* D022 TiAl3 [I4/mmm]: DFT (PBEsol) DOS within ~0.2 eV of EF 0.436 states/eV per atom, Fermi-surface average of vF 4.598 10⁵ m/s
* HfZrS2Se2, two-dimensional (2D) nanosheet, under an in-plane biaxial strain of +1%: optB86b-vdW E_strain 2.011 meV atom⁻¹, avg. in-plane σ2D (tension > 0) 0.858 N/m
* TiGeO4 [P-421m]: HSEsol calculated band gap 3.13 eV
* AlLuO3 [P3m1, No. 156]: DFT (PBEsol) (remark: without LO-TO splitting) highest-frequency Γ mode without LO–TO splitting 747 cm⁻¹
* silver niobium oxide [Cmcm, No. 63]: DFT (PBEsol) length of lattice vector a 7.741 Å, b-axis length 7.824 Å, c-axis lattice parameter 7.845 Å, ρ_calc 6.955 g/cm^3, average nearest-neighbor distance 2.076 Å; vs experiment: AgNbO3 (phase not stated): density 6.8 g/cm³ (theoretical (X-ray) density)
* CrNbS4 [P-6m2, No. 187], under 2 GPa pressure: rVV10 (remark: doubtful) change in cell volume -3.764 %
* rutile TiO2 [P42/mnm], at 2.5 GPa: DFT-LDA calculated band gap 1.75 eV; vs experiment: TiO2 (rutile, P42/mnm) at ambient pressure: band gap 3.02 eV (indirect)
* ordered Mg0.75Zn0.25O [Cmmm, No. 65], +0.5% axial strain in the [100] direction: DFT (PBE) length of lattice vector a 6.065 Å, b-axis length 8.520 Å, c-axis lattice parameter 3.023 Å, ρ_calc 4.301 g/cm^3, average nearest-neighbor distance 2.120 Å, d_min(Zn–first shell) 2.155 Å
* BaSrZr2O6 [Pmm2]: DFT (PBEsol) calculated smallest direct gap 3.486 eV
* HfTaSiGe [Pmm2, No. 25]: DFT (PBE) average volume per atom 17.3 Å3/atom
* TaReSe3Te [P3m1, No. 156]: DFT (PBEsol) DOS within ~0.2 eV of EF 0.839 states/eV per atom
* Li5Sn7 [I4mm], on the lattice of Ir5Sn7: DFT (PBE) average nearest-neighbor distance 2.718 Å, mean first-shell distance at the Li site 2.790 Å